Calculations on the nearest metal to an H on metal at an O vacancy holding one H (charge -1; with two electrons trapped on metals) in indium zinc oxide (amorphous, 5 In per 1 Zn) with r2SCAN ΔSCF (remark: not checked against measurements; a learned potential made the glass; without the cell's charged background, about 0.2 eV higher per unit of positive charge; most sites may ionize in a larger cell; some sites aren't minima in HSE06; most sites are probably less stable than at charge +1) yield a mean In 3d core-level binding-energy shift over 11 In sites (relative to the In mean in the defect-free film) of -0.05 eV, a min. ΔBE(In 3d) (11 In sites, vs. mean In BE of the defect-free film) of -0.62 eV, a maximum ΔE_B(In 3d) over 11 In-occupied sites, referenced to the mean for In in the defect-free film of 0.41 eV, a chemical shift of the In 3d binding energy with respect to its average in the defect-free film, averaged over the 7 In atoms bound to 4 O and 1 H of 0.05 eV and a chemical shift of the In 3d binding energy with respect to its average in the defect-free film, averaged over the 3 In atoms bound to 5 O and 1 H of -0.27 eV. With LAK ΔSCF on r2SCAN geometries, we obtain for a random atom in amorphous In2O3 (defect-free) (remark: not checked against measurements; a learned potential made the glass) a mean In 3d core-level binding-energy shift over 14 sites (relative to the In mean in the defect-free film) of 0.01 eV, an In 3d core-level shift (CLS) from the mean In 3d BE of the defect-free film, minimum across 14 sites of -0.32 eV, a ΔBE(In 3d) relative to the In mean in the defect-free film (max of 14 sites) of 0.32 eV, a 1σ of the In 3d CLS (N = 14 sites) of 0.18 eV, a mean O 1s core-level binding-energy shift over 56 sites (relative to the O mean in the defect-free film) of 0.02 eV and an O 1s core-level shift (CLS) from the mean O 1s BE of the defect-free film, minimum across 56 sites of -0.60 eV. With r2SCAN ΔSCF, we obtain for an In atom (with a share of the trapped electrons; neighbours O at 2.16, 2.20 and 2.28 Å; nearest metal Ga at 2.83 Å; 2.54 Å from the defect) at interstitial H (charge -1; as a hydroxyl; nearest metals Ga at 2.4 Å, Ga at 2.5 Å, In at 2.5 Å, Ga at 3.3 Å and Ga at 3.5 Å) in amorphous 1:4:1 indium-gallium-zinc oxide (remark: not checked against measurements; a learned potential made the glass; the structure isn't a minimum in HSE06; metals trap two of the electrons, and in HSE06 such forms are almost never as stable as charge +1; includes a lasting rearrangement of the glass; without the cell's charged background, about 0.2 eV higher per unit of positive charge) a XPS chemical shift ΔE_b of the In 3d level relative to its mean in the defect-free film of -0.70 eV. Calculations on an In atom (bonded to 6 O at 2.12 to 2.47 Å; bonded to the added O; 0.5 Å into the amorphous InGaZn4O7 from the interface) at interstitial O (charge -2; 0.3 Å into the amorphous Al2O3 from the interface) in a stack of non-crystalline Al₂O₃ layer over a non-crystalline InGaZn₄O₇ underlayer with HSE06 ΔSCF (remark: atoms' shifts narrowly missed their lab check; one small model of the interface; includes a wider rearrangement of the stack; atoms move off their sites) yield an In 3d CLS vs. mean BE inside defect-free a-InGaZn₄O₇ of 0.14 eV. With HSE06 ΔSCF, we obtain for an In atom (bonded to 6 O at 2.09 to 2.41 Å; 3.0 Å from the defect's centre; 2.0 Å into the amorphous InGa3Zn2O8 from the interface) at a Ga vacancy with added H (charge -2; 3.0 Å into the amorphous InGa3Zn2O8 from the interface) in a stack of non-crystalline HfO₂ layer over a non-crystalline InGa₃Zn₂O₈ underlayer (remark: atoms' shifts narrowly missed their lab check; one small model of the interface; includes a wider rearrangement of the stack; an unsure alignment) an In 3d CLS vs. mean BE inside defect-free a-InGa₃Zn₂O₈ of -0.44 eV. Calculations on an In atom (with a share of the trapped electrons; neighbours O at 2.19, 2.22, 2.29 and 2.38 Å; nearest metal Zn at 2.82 Å; 2.88 Å from the defect) at interstitial H (charge -1; as a hydroxyl; nearest metals Zn at 2.4 Å, Zn at 2.7 Å, Zn at 2.7 Å, In at 2.8 Å and In at 2.9 Å) in indium zinc oxide (amorphous, 1 In per 3 Zn) with HSE06 ΔSCF on r2SCAN geometries (remark: not checked against measurements; a learned potential made the glass; it may ionize in a larger cell; metals trap two of the electrons, and in HSE06 such forms are almost never as stable as charge +1; includes a lasting rearrangement of the glass; without the cell's charged background, about 0.2 eV higher per unit of positive charge) yield a XPS chemical shift ΔE_b of the In 3d level relative to its mean in the defect-free film of -0.88 eV. With HSE06 ΔSCF on r2SCAN geometries, we obtain for an In atom (neighbours O at 2.11, 2.14, 2.25, 2.30 and 2.47 Å; H at 1.84 Å; nearest metal In at 3.15 Å; 1.84 Å from the defect) at an O vacancy with one H 2.1 Å away (charge -1; as H on metal; the missing O was bonded to 3 In and 1 Zn; the metals nearest to the vacant site are Zn at 1.7 Å, In at 1.7 Å, In at 2.1 Å, In at 2.6 Å and Zn at 3.6 Å) in amorphous 2:1:2 indium-gallium-zinc oxide (remark: not checked against measurements; a learned potential made the glass; it may ionize in a larger cell; metals trap two of the electrons, and in HSE06 such forms are almost never as stable as charge +1; without the cell's charged background, about 0.2 eV higher per unit of positive charge) a XPS chemical shift ΔE_b of the In 3d level relative to its mean in the defect-free film of -0.31 eV. Calculations on an In atom (with a share of the trapped electrons; neighbours O at 2.06, 2.21, 2.22, 2.24 and 2.29 Å; nearest metal In at 3.03 Å; 2.75 Å from the defect) at interstitial H (charge -1; as a hydroxyl; nearest metals Zn at 2.5 Å, In at 2.6 Å, In at 2.8 Å, In at 2.9 Å and In at 3.3 Å) in amorphous 10:1:1 indium-gallium-zinc oxide with LAK ΔSCF on r2SCAN geometries (remark: not checked against measurements; a learned potential made the glass; it may ionize in a larger cell; metals trap two of the electrons, and in HSE06 such forms are almost never as stable as charge +1; without the cell's charged background, about 0.2 eV higher per unit of positive charge) yield a XPS chemical shift ΔE_b of the In 3d level relative to its mean in the defect-free film of -0.44 eV. With LAK ΔSCF on r2SCAN geometries, we obtain for an In atom (neighbours O at 2.03, 2.14, 2.17, 2.21 and 2.61 Å; H at 1.85 Å; nearest metal In at 3.20 Å; 1.85 Å from the defect) at an O vacancy holding two H (charge 0; as two H on metals; the missing O was bonded to 3 Ga; nearest metals Ga at 1.6 Å, Ga at 2.1 Å, Ga at 2.4 Å, In at 3.3 Å and Ga at 3.4 Å) in indium gallium oxide (amorphous, 1 In per 1 Ga) (remark: not checked against measurements; a learned potential made the glass; includes a lasting rearrangement of the glass) a XPS chemical shift ΔE_b of the In 3d level relative to its mean in the defect-free film of -0.34 eV. Calculations on an In atom (neighbours O at 2.03, 2.07, 2.15, 2.22 and 2.27 Å; nearest metal Ga at 3.01 Å; 2.2 Å from the defect) at an O vacancy (charge +2; the missing O was bonded to 1 In, 1 Ga and 1 Zn; nearest metals Zn at 1.9 Å, In at 2.2 Å, Zn at 2.5 Å, Ga at 3.1 Å and Zn at 3.4 Å) in amorphous InGaZnO4 (cooled at 270 K/ps) with HSE06 ΔSCF on r2SCAN geometries (remark: not checked against measurements; a learned potential made the glass; includes a lasting rearrangement of the glass; without the cell's charged background, about 0.2 eV higher per unit of positive charge) yield a XPS chemical shift ΔE_b of the In 3d level relative to its mean in the defect-free film of 0.14 eV. With r2SCAN ΔSCF, we obtain for an In atom (with a share of the trapped electrons; neighbours O at 2.11, 2.12 and 2.13 Å; nearest metal Ga at 2.62 Å; 5.15 Å from the defect) at an O vacancy holding one H (charge -1; as H on metal; the missing O was bonded to 3 Ga; nearest metals Ga at 1.8 Å, Ga at 1.8 Å, Ga at 2.6 Å, Ga at 3.4 Å and Ga at 3.5 Å) in amorphous In-Ga oxide (In:Ga = 1:5) (remark: not checked against measurements; a learned potential made the glass; metals trap two of the electrons, and in HSE06 such forms are almost never as stable as charge +1; includes a lasting rearrangement of the glass; without the cell's charged background, about 0.2 eV higher per unit of positive charge) a XPS chemical shift ΔE_b of the In 3d level relative to its mean in the defect-free film of -0.11 eV. With r2SCAN ΔSCF, we obtain for an In atom (with a share of the trapped electrons; neighbours O at 2.14, 2.18, 2.25 and 2.31 Å; nearest metal Ga at 2.71 Å; 1.82 Å from the defect) at an O vacancy (charge 0; the missing O was bonded to 1 In and 2 Ga; nearest metals Ga at 1.7 Å, In at 1.8 Å, Ga at 2.4 Å, Ga at 3.4 Å and Ga at 3.4 Å) in indium gallium oxide (amorphous, 1 In per 2 Ga) (remark: not checked against measurements; a learned potential made the glass; it may ionize in a larger cell) a XPS chemical shift ΔE_b of the In 3d level relative to its mean in the defect-free film of -1.12 eV.